Within MACE-MPA-0 (machine-learned potential), the neutral point defect Se_Pb (next to 2 S and 4 Se) in ordered PbS0.5Se0.5 in P4/mmm, no. 123 (32-atom host supercell, chemical potentials taken from the elemental phases) is found to have an E_form of 2.2 eV.